First-principles data

Calculations on ZrSn2S3Se3 [R3] with r2SCAN+D3(BJ) yield a volume of 25 Å³/atom.
With hybrid DFT (HSE06), we obtain for Cs2K3NaH4Br2 [Amm2, no. 38] a theoretical band gap of 3.4 eV.
Calculations on AsTe2 [C2/m, no. 12] with r2SCAN+D4 yield a density of states within about 0.2 eV of the Fermi level of 0.357 states/eV per atom.
With DFT (r2SCAN), we obtain for NaAgIn2S4 [I-4] a hole mass (harmonic mean over directions) of 0.655 m_e.
With SevenNet-0 (machine-learned potential), we obtain for RbRhTe2 [R-3m, no. 166] a formation energy of -0.6 eV/atom.
Calculations on MgHfIrGa [F-43m, no. 216] with DFT (LDA) yield a lowest optical phonon at the zone centre (negative if imaginary) of 145.8 cm⁻¹.
Calculations on Ba4SeS2Te [Pmmm, no. 47] with hybrid DFT (HSE06) yield a highest zone-centre vibration of the computed cell of 195.6 cm⁻¹ and an energy of mixing from Ba4Se3Te and Ba4S3Te in the Pmmm structure of 15.97 meV/atom.
With PET-OMAD-S+D3(BJ) (machine-learned potential), we obtain for NaCa2SbO [P4/mmm, no. 123] a shear modulus (Hill average) of 49.05 GPa, a Young's modulus (Hill average) of 115.8 GPa, an elastic constant C11 of 125.2 GPa, an elastic constant C12 of 36.71 GPa, an elastic constant C13 of 26.24 GPa and an elastic constant C33 of 116.7 GPa.
With Tersoff (force field), we obtain for Ge3Si11 [R3m, no. 160] (under uniaxial strain of +1.6% in the [1-100] direction) a volume of 21 Å³/atom.
Calculations on Mg2Cd2SSe3 [P3m1, no. 156] with hybrid DFT (HSE06) yield a lowest optical phonon at the zone centre (negative if imaginary) of 33.47 cm⁻¹.
With DFT (r2SCAN), we obtain for Ag2CdGeTe2Se2 [C2, no. 5] (-0.75% isotropic strain within the (100) plane) (remark: without LO-TO splitting) a highest zone-center phonon of 255 cm-1.
Calculations on Li2Ga2Se3Te [C2, no. 5] (+1% isotropic strain within the (010) plane) with DFT (PBEsol) yield an energy relative to the unstrained cell of 0.774 meV/atom and a mean in-plane stress, positive in tension of 0.502 GPa.